Compound & Space group & Case & Functional & Remark & Result \\
\hline
dissociative electron attachment to gas-phase TiCl$_{4}$(py) yielding TiCl$_{4}$⁻ and pyridine & - & py: pyridine & PBE0-D3(BJ)//ωB97X-D3(BJ) & not checked against measurements & 0 K thermochemical threshold energy -2.17 eV \\
HfO$_{2}$(001) (monoclinic, aminated, 3.8 bridging NH$_{2}$ + 3.8 bridging OH per nm²) & - & surface Hf atom (bonded to 5 O and N, and to F of the adsorbate; 1.1 Å below the adsorbate-free surface's top heavy atom) beside reacted XeF2 (split into Xe (with no bond to the surface) and 2 × F (on Hf)), adsorbate coverage of 0.95 per nm² & PBEsol ΔSCF on r2SCAN+rVV10 geometries & its lab check passed, but had no case like this; the surface is metastable, as it has a lower form; its calibration, in a metal, may not carry over; other products may be lower; less sure for a transition metal in a compound & Hf 4f7/2 core ionization energy (relative to the vacuum level of the surface with no adsorbate, calibrated using one experimental peak) 20.26 eV \\
Pd2Si & P-62m & Na migration by the vacancy mechanism, on Pd's site, paired with a vacancy of Pd & RPBE on r2SCAN geometries & not checked against measurements; activation energies built on it missed their lab check & migration barrier within the (001) plane 1.01 eV; upper limit on the migration energy for diffusion in all three dimensions 1.50 eV; highest saddle-point energy for solute jumps, relative to the most stable solute–vacancy pair 0.17 eV \\
Al2O3 on Al0.25Ga0.75N(0001) & - & Ga atom (bonded to 1 O at 1.93 Å and 3 N at 1.94 to 1.95 Å; bonded to the added O; 1.6 Å into the Al0.25Ga0.75N from the interface at the N face (000-1) of Al0.25Ga0.75N) at an N dangling bond (backed by three Ga) with O in place of the N (charge 0; 1.2 Å into the Al0.25Ga0.75N from the interface at the N face (000-1) of Al0.25Ga0.75N) in a stack & r2SCAN ΔSCF on HSE06 geometries & atoms' shifts narrowly missed their lab check; one small model of the interface; the glass has partly ordered & Ga 2p binding energy shift referenced to the average in the interior of defect-free Al$_{0.25}$Ga$_{0.75}$N 0.34 eV \\
TiC (titanium carbide) & Fm$\bar{3}$m & interstitial P diffusion, P kicks out a host C in its rest configuration, highest-energy saddle point for 3D diffusion, 2×C and 1×Ti around P, displaced host Ti & r²SCAN & - & lower vibrational energy ħω of P perpendicular to the migration path (host atoms fixed) 78 meV; vibrational quantum of P for the higher of two modes orthogonal to the reaction coordinate (rigid host) 82 meV \\
CH$_{3}$CH(CH$_{2}$)CH$_{3}$ group transfer from adsorbed Al(CH$_{3}$CH(CH$_{2}$)CH$_{3}$)F$_{2}$ to the Al-terminated Ni$_{2}$Al$_{3}$(10$\bar{1}$1) surface leaving adsorbed AlF$_{2}$ & - & - & rev-vdW-DF2 & this method puts whole depositions too far uphill & Δ$_{r}$E for separately adsorbed species 0.30 eV \\
V_N–2F complex near the HfO$_{2}$/GaN(0001) interface & - & 1.5 Å into the GaN from its (0001) gallium-face interface with HfO$_{2}$ (interface 1) & r²SCAN & one site in one model; the defect moves or rebonds away from this site; includes a wider rearrangement of the stack; not checked against measurements & passivation energy referenced to molecular F$_{2}$ (negative = exothermic, E$_{F}$ at mid-gap of GaN) -7.27 eV; passivation reaction energy (negative if exothermic) from 2 HF, releasing H2 (Fermi level at mid-gap of GaN) -1.64 eV \\
monoclinic ZrO2 & P21/c & Cl on O's site next to Y on Zr's site, charge -1, spin 1/2, on the O site with 3 Zr at a mean 2.09 Å, about C1 symmetry, nucleus: Zr with 7 O at 2.06 to 2.29 Å, 5.56 Å from the atom with the most spin & HSE & hardly checked against measurements for such a metal; the orbital term is left out, and may be large; the isotropic part lacks core polarization & axial hyperfine parameter b of ⁹¹Zr (defined by A∥ = a + 2b) 0.31 MHz \\